free-standing ZrO2 slab (parent phase: monoclinic P21/c, orientation: (-111), cation layers: 6), with 2 H2O taken up on each face, doped with 1 Al for Zr and 1 interstitial H per 44 Å² cell, dopants in the second cation layer
functional: LDA on r²SCAN+rVV10 geometries
remark: not checked against measurements; sensitive to the arrangement of H
change on doping in the vacuum-level step (face near the dopants minus far face): -0.12 eV